Relaxed structures from a DFT study of an ordered alloy with Al on 1 of 16 Ge sites in Ge (Fd-3m); neutral Ge15Al cell of symmetry F-43m, in tension along [111]

They can include metastable forms, forms that only their symmetry keeps from distorting, and reference structures, such as a clean host or a free molecule. Many lattices were held, and may come from another functional.

The crystal with its guest (Ge15Al), relaxed in r2SCAN with its tensile strain held at 1% and its other strains free:
{"group": "R3m", "cell": {"a": 8.034, "c": 19.923}, "sites": [["Al", "3a", 0, 0, 0.0006], ["Ge", "3a", 0, 0, 0.1238], ["Ge", "3a", 0, 0, 0.5003], ["Ge", "3a", 0, 0, 0.6252], ["Ge", "9b", 0.0023, 0.5012, 0.6247], ["Ge", "9b", 0.0034, 0.5017, 0.9995], ["Ge", "9b", 0.1672, 0.3344, 0.458], ["Ge", "9b", 0.1684, 0.3369, 0.8344]]}

The crystal with its guest (Ge15Al), relaxed in r2SCAN with its tensile strain held at 2.5% and its other strains free:
{"group": "R3m", "cell": {"a": 8.011, "c": 20.219}, "sites": [["Al", "3a", 0, 0, 0.0015], ["Ge", "3a", 0, 0, 0.1236], ["Ge", "3a", 0, 0, 0.5007], ["Ge", "3a", 0, 0, 0.6248], ["Ge", "9b", 0.0027, 0.5014, 0.6241], ["Ge", "9b", 0.0034, 0.5017, 0.9999], ["Ge", "9b", 0.1672, 0.3344, 0.4577], ["Ge", "9b", 0.1685, 0.3369, 0.8348]]}

The crystal with its guest (Ge15Al), relaxed in r2SCAN with its tensile strain held at 5% and its other strains free:
{"group": "R3m", "cell": {"a": 7.978, "c": 20.712}, "sites": [["Al", "3a", 0, 0, 0.9974], ["Ge", "3a", 0, 0, 0.3756], ["Ge", "3a", 0, 0, 0.4987], ["Ge", "3a", 0, 0, 0.8769], ["Ge", "9b", 0.001, 0.5005, 0.876], ["Ge", "9b", 0.0039, 0.5019, 0.4981], ["Ge", "9b", 0.1682, 0.3365, 0.7103], ["Ge", "9b", 0.1685, 0.3369, 0.3328]]}

The crystal with its guest (Ge15Al), relaxed in r2SCAN with its tensile strain held at 7.5% and its other strains free:
{"group": "R3m", "cell": {"a": 7.954, "c": 21.206}, "sites": [["Al", "3a", 0, 0, 0.9966], ["Ge", "3a", 0, 0, 0.376], ["Ge", "3a", 0, 0, 0.4985], ["Ge", "3a", 0, 0, 0.8769], ["Ge", "9b", 0.0008, 0.5004, 0.8762], ["Ge", "9b", 0.0037, 0.5019, 0.4978], ["Ge", "9b", 0.1684, 0.3369, 0.7108], ["Ge", "9b", 0.1685, 0.337, 0.3325]]}

The crystal with its guest (Ge15Al), relaxed in r2SCAN with its tensile strain held at 10% and its other strains free:
{"group": "R3m", "cell": {"a": 7.937, "c": 21.699}, "sites": [["Al", "3a", 0, 0, 0.9957], ["Ge", "3a", 0, 0, 0.3762], ["Ge", "3a", 0, 0, 0.4982], ["Ge", "3a", 0, 0, 0.8771], ["Ge", "9b", 0.0009, 0.5004, 0.8763], ["Ge", "9b", 0.0037, 0.5019, 0.4975], ["Ge", "9b", 0.1685, 0.3371, 0.3324], ["Ge", "9b", 0.1688, 0.3375, 0.7114]]}

The crystal with its guest (Ge15Al), relaxed in r2SCAN with its tensile strain held at 12.5% and its other strains free:
{"group": "R3m", "cell": {"a": 7.918, "c": 22.192}, "sites": [["Al", "3a", 0, 0, 0.9954], ["Ge", "3a", 0, 0, 0.3762], ["Ge", "3a", 0, 0, 0.4981], ["Ge", "3a", 0, 0, 0.8771], ["Ge", "9b", 0.001, 0.5005, 0.8763], ["Ge", "9b", 0.0036, 0.5018, 0.4974], ["Ge", "9b", 0.1687, 0.3374, 0.3324], ["Ge", "9b", 0.169, 0.3381, 0.7116]]}

The crystal with its guest (Ge15Al), relaxed in r2SCAN with its tensile strain held at 15% and its other strains free:
{"group": "R3m", "cell": {"a": 7.907, "c": 22.685}, "sites": [["Al", "3a", 0, 0, 0.9948], ["Ge", "3a", 0, 0, 0.3762], ["Ge", "3a", 0, 0, 0.4982], ["Ge", "3a", 0, 0, 0.8769], ["Ge", "9b", 0.001, 0.5005, 0.8759], ["Ge", "9b", 0.0036, 0.5018, 0.4974], ["Ge", "9b", 0.1687, 0.3374, 0.3328], ["Ge", "9b", 0.1692, 0.3384, 0.7118]]}

The crystal with its guest (Ge15Al), relaxed in r2SCAN with its tensile strain held at 17.5% and its other strains free:
{"group": "R3m", "cell": {"a": 7.904, "c": 23.178}, "sites": [["Al", "3a", 0, 0, 0.0052], ["Ge", "3a", 0, 0, 0.1232], ["Ge", "3a", 0, 0, 0.5017], ["Ge", "3a", 0, 0, 0.6239], ["Ge", "9b", 0.0041, 0.5021, 0.0001], ["Ge", "9b", 0.005, 0.5025, 0.6214], ["Ge", "9b", 0.1672, 0.3343, 0.458], ["Ge", "9b", 0.1685, 0.3369, 0.8358]]}

The crystal with its guest (Ge15Al), relaxed in r2SCAN with its tensile strain held at 20% and its other strains free:
{"group": "R3m", "cell": {"a": 7.892, "c": 23.671}, "sites": [["Al", "3a", 0, 0, 0.9948], ["Ge", "3a", 0, 0, 0.3758], ["Ge", "3a", 0, 0, 0.4985], ["Ge", "3a", 0, 0, 0.8766], ["Ge", "9b", 0.001, 0.5005, 0.8743], ["Ge", "9b", 0.0035, 0.5018, 0.4978], ["Ge", "9b", 0.1687, 0.3374, 0.3341], ["Ge", "9b", 0.1691, 0.3381, 0.7119]]}

The crystal with its guest (Ge15Al), relaxed in r2SCAN with its tensile strain held at 22.5% and its other strains free:
{"group": "R3m", "cell": {"a": 7.864, "c": 24.164}, "sites": [["Al", "3a", 0, 0, 0.0057], ["Ge", "3a", 0, 0, 0.1237], ["Ge", "3a", 0, 0, 0.5014], ["Ge", "3a", 0, 0, 0.6238], ["Ge", "9b", 0.0034, 0.5017, 0.9981], ["Ge", "9b", 0.0045, 0.5023, 0.621], ["Ge", "9b", 0.1672, 0.3343, 0.4604], ["Ge", "9b", 0.1684, 0.3368, 0.8357]]}

The crystal with its guest (Ge15Al), relaxed in r2SCAN with its tensile strain held at 18.6% and its other strains free:
{"group": "R3m", "cell": {"a": 7.892, "c": 23.395}, "sites": [["Al", "3a", 0, 0, 0.0053], ["Ge", "3a", 0, 0, 0.1233], ["Ge", "3a", 0, 0, 0.5017], ["Ge", "3a", 0, 0, 0.624], ["Ge", "9b", 0.0041, 0.5021, 0.9998], ["Ge", "9b", 0.005, 0.5025, 0.6213], ["Ge", "9b", 0.1672, 0.3343, 0.4586], ["Ge", "9b", 0.1685, 0.3371, 0.8357]]}

The crystal with its guest (Ge15Al), relaxed in PBEsol with its tensile strain held at 1% and its other strains free:
{"group": "R3m", "cell": {"a": 8.026, "c": 19.895}, "sites": [["Al", "3a", 0, 0, 0.0007], ["Ge", "3a", 0, 0, 0.124], ["Ge", "3a", 0, 0, 0.5003], ["Ge", "3a", 0, 0, 0.6252], ["Ge", "9b", 0.0023, 0.5012, 0.6247], ["Ge", "9b", 0.0034, 0.5017, 0.9995], ["Ge", "9b", 0.1672, 0.3345, 0.4579], ["Ge", "9b", 0.1684, 0.3368, 0.8344]]}

The crystal with its guest (Ge15Al), relaxed in PBEsol with its tensile strain held at 2.5% and its other strains free:
{"group": "R3m", "cell": {"a": 8.002, "c": 20.19}, "sites": [["Al", "3a", 0, 0, 0.0017], ["Ge", "3a", 0, 0, 0.1238], ["Ge", "3a", 0, 0, 0.5007], ["Ge", "3a", 0, 0, 0.6248], ["Ge", "9b", 0.0028, 0.5014, 0.624], ["Ge", "9b", 0.0035, 0.5017, 0.9999], ["Ge", "9b", 0.1672, 0.3344, 0.4576], ["Ge", "9b", 0.1684, 0.3368, 0.8348]]}

The crystal with its guest (Ge15Al), relaxed in PBEsol with its tensile strain held at 5% and its other strains free:
{"group": "R3m", "cell": {"a": 7.963, "c": 20.683}, "sites": [["Al", "3a", 0, 0, 0.9969], ["Ge", "3a", 0, 0, 0.3757], ["Ge", "3a", 0, 0, 0.4987], ["Ge", "3a", 0, 0, 0.8764], ["Ge", "9b", 0.0009, 0.5005, 0.8762], ["Ge", "9b", 0.0034, 0.5017, 0.498], ["Ge", "9b", 0.1684, 0.3369, 0.7103], ["Ge", "9b", 0.1685, 0.337, 0.3328]]}

The crystal with its guest (Ge15Al), relaxed in PBEsol with its tensile strain held at 7.5% and its other strains free:
{"group": "R3m", "cell": {"a": 7.94, "c": 21.175}, "sites": [["Al", "3a", 0, 0, 0.0042], ["Ge", "3a", 0, 0, 0.1235], ["Ge", "3a", 0, 0, 0.5018], ["Ge", "3a", 0, 0, 0.624], ["Ge", "9b", 0.004, 0.502, 0.0009], ["Ge", "9b", 0.0043, 0.5021, 0.6222], ["Ge", "9b", 0.167, 0.334, 0.4568], ["Ge", "9b", 0.1682, 0.3365, 0.8356]]}

The crystal with its guest (Ge15Al), relaxed in PBEsol with its tensile strain held at 10% and its other strains free:
{"group": "R3m", "cell": {"a": 7.914, "c": 21.668}, "sites": [["Al", "3a", 0, 0, 0.995], ["Ge", "3a", 0, 0, 0.3763], ["Ge", "3a", 0, 0, 0.4979], ["Ge", "3a", 0, 0, 0.8767], ["Ge", "9b", 0.0006, 0.5003, 0.8767], ["Ge", "9b", 0.0031, 0.5016, 0.4974], ["Ge", "9b", 0.1687, 0.3375, 0.3322], ["Ge", "9b", 0.1691, 0.3382, 0.7117]]}

The crystal with its guest (Ge15Al), relaxed in PBEsol with its tensile strain held at 12.5% and its other strains free:
{"group": "R3m", "cell": {"a": 7.89, "c": 22.16}, "sites": [["Al", "3a", 0, 0, 0.9943], ["Ge", "3a", 0, 0, 0.3765], ["Ge", "3a", 0, 0, 0.4977], ["Ge", "3a", 0, 0, 0.8768], ["Ge", "9b", 0.0008, 0.5004, 0.8767], ["Ge", "9b", 0.0032, 0.5016, 0.4972], ["Ge", "9b", 0.1688, 0.3376, 0.3321], ["Ge", "9b", 0.1694, 0.3388, 0.7122]]}

The crystal with its guest (Ge15Al), relaxed in PBEsol with its tensile strain held at 15% and its other strains free:
{"group": "R3m", "cell": {"a": 7.871, "c": 22.653}, "sites": [["Al", "3a", 0, 0, 0.0063], ["Ge", "3a", 0, 0, 0.1233], ["Ge", "3a", 0, 0, 0.5024], ["Ge", "3a", 0, 0, 0.6234], ["Ge", "9b", 0.0044, 0.5022, 0.0011], ["Ge", "9b", 0.0059, 0.503, 0.6209], ["Ge", "9b", 0.1671, 0.3341, 0.4567], ["Ge", "9b", 0.1682, 0.3363, 0.8362]]}

The crystal with its guest (Ge15Al), relaxed in PBEsol with its tensile strain held at 16.25% and its other strains free:
{"group": "R3m", "cell": {"a": 7.871, "c": 22.899}, "sites": [["Al", "3a", 0, 0, 0.0064], ["Ge", "3a", 0, 0, 0.1236], ["Ge", "3a", 0, 0, 0.5023], ["Ge", "3a", 0, 0, 0.6236], ["Ge", "9b", 0.0045, 0.5023, 0.0008], ["Ge", "9b", 0.006, 0.503, 0.6208], ["Ge", "9b", 0.167, 0.334, 0.4569], ["Ge", "9b", 0.168, 0.336, 0.8361]]}

The crystal with its guest (Ge15Al), relaxed in PBEsol with its tensile strain held at 20% and its other strains free:
{"group": "R3m", "cell": {"a": 7.811, "c": 23.638}, "sites": [["Al", "3a", 0, 0, 0.9927], ["Ge", "3a", 0, 0, 0.3761], ["Ge", "3a", 0, 0, 0.4974], ["Ge", "3a", 0, 0, 0.8764], ["Ge", "9b", 0.0003, 0.5002, 0.876], ["Ge", "9b", 0.0018, 0.5009, 0.4972], ["Ge", "9b", 0.1688, 0.3376, 0.3328], ["Ge", "9b", 0.1695, 0.3389, 0.7132]]}

The crystal with its guest (Ge15Al), relaxed in PBEsol with its tensile strain held at 22.5% and its other strains free:
{"group": "R3m", "cell": {"a": 7.776, "c": 24.13}, "sites": [["Al", "3a", 0, 0, 0.9924], ["Ge", "3a", 0, 0, 0.3759], ["Ge", "3a", 0, 0, 0.4971], ["Ge", "3a", 0, 0, 0.8765], ["Ge", "9b", 0.0015, 0.5007, 0.4972], ["Ge", "9b", 0.1667, 0.3335, 0.2086], ["Ge", "9b", 0.1686, 0.3373, 0.3331], ["Ge", "9b", 0.1688, 0.3377, 0.7138]]}

The crystal with its guest (Ge15Al), relaxed in PBEsol with its tensile strain held at 17.5% and its other strains free:
{"group": "R3m", "cell": {"a": 7.855, "c": 23.145}, "sites": [["Al", "3a", 0, 0, 0.0067], ["Ge", "3a", 0, 0, 0.1236], ["Ge", "3a", 0, 0, 0.5024], ["Ge", "3a", 0, 0, 0.6236], ["Ge", "9b", 0.0045, 0.5023, 0.0007], ["Ge", "9b", 0.0061, 0.503, 0.6206], ["Ge", "9b", 0.167, 0.3339, 0.4571], ["Ge", "9b", 0.1679, 0.3358, 0.8361]]}

The crystal with its guest (Ge15Al), relaxed in RPBE with its tensile strain held at 1% and its other strains free:
{"group": "R3m", "cell": {"a": 8.219, "c": 20.376}, "sites": [["Al", "3a", 0, 0, 0.9994], ["Ge", "3a", 0, 0, 0.3748], ["Ge", "3a", 0, 0, 0.4997], ["Ge", "3a", 0, 0, 0.8764], ["Ge", "9b", 0.0012, 0.5006, 0.8754], ["Ge", "9b", 0.0037, 0.5019, 0.4989], ["Ge", "9b", 0.1683, 0.3366, 0.7084], ["Ge", "9b", 0.1685, 0.3369, 0.3339]]}

The crystal with its guest (Ge15Al), relaxed in RPBE with its tensile strain held at 2.5% and its other strains free:
{"group": "R3m", "cell": {"a": 8.212, "c": 20.679}, "sites": [["Al", "3a", 0, 0, 0.0013], ["Ge", "3a", 0, 0, 0.1234], ["Ge", "3a", 0, 0, 0.5006], ["Ge", "3a", 0, 0, 0.6249], ["Ge", "9b", 0.0035, 0.5018, 0.6243], ["Ge", "9b", 0.0037, 0.5018, 0.9998], ["Ge", "9b", 0.1672, 0.3345, 0.4578], ["Ge", "9b", 0.1686, 0.3372, 0.8348]]}

The crystal with its guest (Ge15Al), relaxed in RPBE with its tensile strain held at 5% and its other strains free:
{"group": "R3m", "cell": {"a": 8.174, "c": 21.183}, "sites": [["Al", "3a", 0, 0, 0.9975], ["Ge", "3a", 0, 0, 0.3756], ["Ge", "3a", 0, 0, 0.4989], ["Ge", "3a", 0, 0, 0.877], ["Ge", "9b", 0.001, 0.5005, 0.876], ["Ge", "9b", 0.0039, 0.502, 0.4981], ["Ge", "9b", 0.1685, 0.3371, 0.333], ["Ge", "9b", 0.1687, 0.3374, 0.7099]]}

The crystal with its guest (Ge15Al), relaxed in RPBE with its tensile strain held at 7.5% and its other strains free:
{"group": "R3m", "cell": {"a": 8.151, "c": 21.688}, "sites": [["Al", "3a", 0, 0, 0.9966], ["Ge", "3a", 0, 0, 0.3759], ["Ge", "3a", 0, 0, 0.4986], ["Ge", "3a", 0, 0, 0.8772], ["Ge", "9b", 0.001, 0.5005, 0.8762], ["Ge", "9b", 0.0039, 0.5019, 0.4978], ["Ge", "9b", 0.1686, 0.3372, 0.3327], ["Ge", "9b", 0.1689, 0.3378, 0.7105]]}

The crystal with its guest (Ge15Al), relaxed in RPBE with its tensile strain held at 10% and its other strains free:
{"group": "R3m", "cell": {"a": 8.121, "c": 22.192}, "sites": [["Al", "3a", 0, 0, 0.9958], ["Ge", "3a", 0, 0, 0.3761], ["Ge", "3a", 0, 0, 0.4983], ["Ge", "3a", 0, 0, 0.8773], ["Ge", "9b", 0.0009, 0.5005, 0.8763], ["Ge", "9b", 0.0038, 0.5019, 0.4976], ["Ge", "9b", 0.1686, 0.3373, 0.3325], ["Ge", "9b", 0.1691, 0.3383, 0.7111]]}

The crystal with its guest (Ge15Al), relaxed in RPBE with its tensile strain held at 12.5% and its other strains free:
{"group": "R3m", "cell": {"a": 8.105, "c": 22.696}, "sites": [["Al", "3a", 0, 0, 0.9954], ["Ge", "3a", 0, 0, 0.3762], ["Ge", "3a", 0, 0, 0.4982], ["Ge", "3a", 0, 0, 0.8774], ["Ge", "9b", 0.0009, 0.5005, 0.8762], ["Ge", "9b", 0.0039, 0.5019, 0.4975], ["Ge", "9b", 0.1687, 0.3373, 0.3324], ["Ge", "9b", 0.1692, 0.3384, 0.7114]]}

The crystal with its guest (Ge15Al), relaxed in RPBE with its tensile strain held at 15% and its other strains free:
{"group": "R3m", "cell": {"a": 8.101, "c": 23.201}, "sites": [["Al", "3a", 0, 0, 0.0048], ["Ge", "3a", 0, 0, 0.1227], ["Ge", "3a", 0, 0, 0.5017], ["Ge", "3a", 0, 0, 0.624], ["Ge", "9b", 0.004, 0.502, 0.0006], ["Ge", "9b", 0.0052, 0.5026, 0.6218], ["Ge", "9b", 0.1672, 0.3343, 0.4575], ["Ge", "9b", 0.1686, 0.3371, 0.8357]]}

The crystal with its guest (Ge15Al), relaxed in RPBE with its tensile strain held at 20% and its other strains free:
{"group": "R3m", "cell": {"a": 8.077, "c": 24.209}, "sites": [["Al", "3a", 0, 0, 0.9948], ["Ge", "3a", 0, 0, 0.3753], ["Ge", "3a", 0, 0, 0.4987], ["Ge", "3a", 0, 0, 0.8772], ["Ge", "9b", 0.001, 0.5005, 0.8746], ["Ge", "9b", 0.0036, 0.5018, 0.4981], ["Ge", "9b", 0.1687, 0.3375, 0.3339], ["Ge", "9b", 0.1693, 0.3385, 0.7115]]}

The crystal with its guest (Ge15Al), relaxed in RPBE with its tensile strain held at 17.5% and its other strains free:
{"group": "R3m", "cell": {"a": 8.097, "c": 23.705}, "sites": [["Al", "3a", 0, 0, 0.995], ["Ge", "3a", 0, 0, 0.3757], ["Ge", "3a", 0, 0, 0.4984], ["Ge", "3a", 0, 0, 0.8773], ["Ge", "9b", 0.0009, 0.5005, 0.8754], ["Ge", "9b", 0.0036, 0.5018, 0.4979], ["Ge", "9b", 0.1687, 0.3375, 0.3332], ["Ge", "9b", 0.1693, 0.3386, 0.7114]]}
